## Y3Zn2Ga (P-3m1)
DFT (r2SCAN) results
lattice parameter along the a axis: 5.042 Å
length of lattice vector c: 6.184 Å
calculated density: 5.698 g/cm3
nearest-neighbor distance averaged over all atoms: 3.029 Å
d_min(Y–first shell): 3.008 Å
distance from Y to its farthest first-shell neighbor: 3.573 Å

## CuSnBi (R-3m)
DFT (r2SCAN) results
lattice parameter along the a axis: 4.450 Å
length of lattice vector c: 25.70 Å
calculated density: 8.843 g/cm3
nearest-neighbor distance averaged over all atoms: 2.748 Å
d_min(Sn–first shell): 2.694 Å
distance from Sn to its farthest first-shell neighbor: 2.818 Å

## barium yttrium carbide (Ba5YC6) (C2/m, No. 12), -0.75% uniaxial strain along [010]
DFT-PBEsol results
lattice parameter along the a axis: 6.829 Å
b: 11.99 Å
length of lattice vector c: 6.992 Å
calculated density: 5.249 g/cm3
nearest-neighbor distance averaged over all atoms: 2.581 Å
d_min(C–first shell): 2.366 Å

## Ge3Si3C4 (R3m), at 1 GPa
r2SCAN+rVV10 results
lattice parameter along the a axis: 2.906 Å
length of lattice vector c: 53.06 Å
calculated density: 4.496 g/cm3
nearest-neighbor distance averaged over all atoms: 1.971 Å
d_min(C–first shell): 1.749 Å
distance from C to its farthest first-shell neighbor: 1.975 Å